First-principles data

C8H5F (P21) was studied in r2SCAN+rVV10, where its elastic constant (C44) equals 5.8 GPa, its elastic constant (C55) equals 4.0 GPa, its elastic constant (C66) equals 4.4 GPa, its elastic constant (C15) equals 2.1 GPa, its elastic constant (C25) equals -0.5 GPa and its elastic constant (C35) equals -0.9 GPa. MnPS (Pmn21) was studied in r²SCAN, where its elastic constant (C44) equals 54.8 GPa, its elastic constant (C55) equals 32.6 GPa and its elastic constant (C66) equals 41.8 GPa. Within r²SCAN, V2Cu (P21/m) is found to have an elastic constant (C46) of 10.0 GPa. C15 CeOs2 was studied in r²SCAN, where its elastic constant (C11) equals 249 GPa, its elastic constant (C12) equals 206 GPa and its elastic constant (C44) equals 26.3 GPa. BaB2Te2S6 (P-1) was studied in r2SCAN+rVV10, where its elastic constant (C11) equals 20.6 GPa, its elastic constant (C12) equals 14.3 GPa, its elastic constant (C13) equals 15.5 GPa, its elastic constant (C22) equals 35.5 GPa, its elastic constant (C23) equals 16.6 GPa and its elastic constant (C33) equals 50.6 GPa. Y2Te4SO14 (P-1) was studied in r²SCAN, where its elastic constant (C11) equals 160 GPa, its elastic constant (C12) equals 27.3 GPa, its elastic constant (C13) equals 21.4 GPa, its elastic constant (C22) equals 72.2 GPa, its elastic constant (C23) equals 42.9 GPa and its elastic constant (C33) equals 92.0 GPa. Within r²SCAN, CaRh2Al3 (Cmcm) is found to have an elastic constant (C44) of 64.1 GPa, an elastic constant (C55) of 30.1 GPa and an elastic constant (C66) of 30.7 GPa. Within r2SCAN+rVV10, Y6BiAs3P2 (C2/m) is found to have an elastic constant (C44) of 81.0 GPa, an elastic constant (C55) of 47.5 GPa, an elastic constant (C66) of 43.4 GPa, an elastic constant (C15) of 17.9 GPa, an elastic constant (C25) of -8.8 GPa and an elastic constant (C35) of -7.9 GPa. KMo2SbO8 (P-1) was studied in r²SCAN, where its elastic constant (C11) equals 97.8 GPa, its elastic constant (C12) equals 19.0 GPa, its elastic constant (C13) equals 31.1 GPa, its elastic constant (C22) equals 22.2 GPa, its elastic constant (C23) equals 16.8 GPa and its elastic constant (C33) equals 72.1 GPa. Within r²SCAN, Y2CoAs (Amm2) is found to have an elastic constant (C44) of 52.3 GPa, an elastic constant (C55) of 60.9 GPa and an elastic constant (C66) of 74.0 GPa. Within r²SCAN, Sr2F5 (Ibam) is found to have an elastic constant (C44) of 36.5 GPa, an elastic constant (C55) of 41.0 GPa and an elastic constant (C66) of 32.7 GPa. Ba11Nb6S28 (P1) was studied in r2SCAN+rVV10, where its elastic constant (C24) equals 1.1 GPa, its elastic constant (C25) equals -0.5 GPa, its elastic constant (C26) equals -1.1 GPa, its elastic constant (C34) equals 2.0 GPa, its elastic constant (C35) equals -0.4 GPa and its elastic constant (C36) equals 0.4 GPa. Ag3Zn2F8 (C2/m) was studied in r²SCAN, where its elastic constant (C44) equals 16.3 GPa, its elastic constant (C55) equals 10.4 GPa, its elastic constant (C66) equals 15.5 GPa, its elastic constant (C15) equals 24.2 GPa, its elastic constant (C25) equals 13.8 GPa and its elastic constant (C35) equals 10.1 GPa. ScAuAl (Pnma) was studied in r²SCAN, where its elastic constant (C11) equals 148 GPa, its elastic constant (C12) equals 85.5 GPa, its elastic constant (C13) equals 73.0 GPa, its elastic constant (C22) equals 188 GPa, its elastic constant (C23) equals 101 GPa and its elastic constant (C33) equals 195 GPa. CuGaRhS4 (P4_122) was studied in r²SCAN, where its elastic constant (C11) equals 148 GPa, its elastic constant (C12) equals 83.1 GPa, its elastic constant (C13) equals 79.9 GPa, its elastic constant (C33) equals 148 GPa, its elastic constant (C44) equals 36.9 GPa and its elastic constant (C66) equals 31.7 GPa. Within r²SCAN, In2Si2O7 (C2/m) is found to have an elastic constant (C44) of 95.6 GPa, an elastic constant (C55) of 79.1 GPa, an elastic constant (C66) of 52.9 GPa, an elastic constant (C15) of 5.7 GPa, an elastic constant (C25) of 30.0 GPa and an elastic constant (C35) of 12.5 GPa. NaTm(SeO4)2 (P-1) was studied in r²SCAN, where its elastic constant (C44) equals 26.6 GPa, its elastic constant (C55) equals 27.1 GPa, its elastic constant (C66) equals 37.6 GPa, its elastic constant (C14) equals -4.0 GPa, its elastic constant (C15) equals -5.8 GPa and its elastic constant (C16) equals 11.5 GPa. PrCo2B2 (I4/mmm) was studied in r²SCAN, where its elastic constant (C11) equals 319 GPa, its elastic constant (C12) equals 96.7 GPa, its elastic constant (C13) equals 83.7 GPa, its elastic constant (C33) equals 206 GPa, its elastic constant (C44) equals 80.1 GPa and its elastic constant (C66) equals 141 GPa. NaZr2TiF11 (C2/m) was studied in r2SCAN+U, where its elastic constant (C11) equals 131 GPa, its elastic constant (C12) equals 15.9 GPa, its elastic constant (C13) equals 56.2 GPa, its elastic constant (C22) equals 122 GPa, its elastic constant (C23) equals 46.4 GPa and its elastic constant (C33) equals 144 GPa. Sr2AgF8 (Immm) was studied in r²SCAN, where its elastic constant (C44) equals 50.7 GPa, its elastic constant (C55) equals 26.6 GPa and its elastic constant (C66) equals 23.4 GPa. Within r²SCAN, columbite-type magnesium metavanadate is found to have an elastic constant (C11) of 257 GPa, an elastic constant (C12) of 94.8 GPa, an elastic constant (C13) of 109 GPa, an elastic constant (C22) of 212 GPa, an elastic constant (C23) of 108 GPa and an elastic constant (C33) of 260 GPa. BiMg2FeO6 (R3) was studied in r2SCAN+U, where its elastic constant (C11) equals 285 GPa, its elastic constant (C12) equals 115 GPa, its elastic constant (C13) equals 97.0 GPa, its elastic constant (C33) equals 258 GPa, its elastic constant (C44) equals 84.7 GPa and its elastic constant (C14) equals 5.0 GPa. Within r²SCAN, Ca2AgGe2Si (Fmmm) is found to have an elastic constant (C11) of 165 GPa, an elastic constant (C12) of 20.0 GPa, an elastic constant (C13) of 53.7 GPa, an elastic constant (C22) of 82.9 GPa, an elastic constant (C23) of 19.9 GPa and an elastic constant (C33) of 165 GPa. Within r2SCAN+rVV10, Ba5P4 (Pnma) is found to have an elastic constant (C44) of 22.7 GPa, an elastic constant (C55) of 15.2 GPa and an elastic constant (C66) of 11.8 GPa. Within r2SCAN+rVV10, ordered SnTe0.25Se0.75 (Pm) is found to have an elastic constant (C11) of 34.6 GPa, an elastic constant (C12) of 30.1 GPa, an elastic constant (C13) of 15.3 GPa, an elastic constant (C22) of 72.8 GPa, an elastic constant (C23) of 11.0 GPa and an elastic constant (C33) of 54.6 GPa. thortveitite-type copper diarsenate was studied in r²SCAN, where its elastic constant (C11) equals 76.1 GPa, its elastic constant (C12) equals 42.8 GPa, its elastic constant (C13) equals 63.8 GPa, its elastic constant (C22) equals 230 GPa, its elastic constant (C23) equals 122 GPa and its elastic constant (C33) equals 203 GPa. Ba2NiRuO6 (R-3m) was studied in r2SCAN+U, where its elastic constant (C11) equals 189 GPa, its elastic constant (C12) equals 92.0 GPa, its elastic constant (C13) equals 73.6 GPa, its elastic constant (C33) equals 228 GPa, its elastic constant (C44) equals 33.8 GPa and its elastic constant (C14) equals -1.4 GPa. ScZrIr2 (P4/mmm) was studied in r²SCAN, where its elastic constant (C11) equals 277 GPa, its elastic constant (C12) equals 116 GPa, its elastic constant (C13) equals 145 GPa, its elastic constant (C33) equals 282 GPa, its elastic constant (C44) equals 73.7 GPa and its elastic constant (C66) equals 66.4 GPa. Within r²SCAN, ErAu2 (I4/mmm) is found to have an elastic constant (C11) of 148 GPa, an elastic constant (C12) of 97.1 GPa, an elastic constant (C13) of 85.0 GPa, an elastic constant (C33) of 225 GPa, an elastic constant (C44) of 38.5 GPa and an elastic constant (C66) of 78.2 GPa. Li3Nb4O12 (P1) was studied in r²SCAN, where its elastic constant (C24) equals 10.6 GPa, its elastic constant (C25) equals 0.2 GPa, its elastic constant (C26) equals 7.3 GPa, its elastic constant (C34) equals 2.9 GPa, its elastic constant (C35) equals 3.2 GPa and its elastic constant (C36) equals -4.0 GPa. Ta2Nb3Fe (Cmmm) was studied in r²SCAN, where its elastic constant (C11) equals 244 GPa, its elastic constant (C12) equals 152 GPa, its elastic constant (C13) equals 130 GPa, its elastic constant (C22) equals 272 GPa, its elastic constant (C23) equals 132 GPa and its elastic constant (C33) equals 243 GPa. C18H20N2Se2 (P-1) was studied in r2SCAN+rVV10, where its elastic constant (C11) equals 17.4 GPa, its elastic constant (C12) equals 7.8 GPa, its elastic constant (C13) equals 13.4 GPa, its elastic constant (C22) equals 20.6 GPa, its elastic constant (C23) equals 7.6 GPa and its elastic constant (C33) equals 22.7 GPa.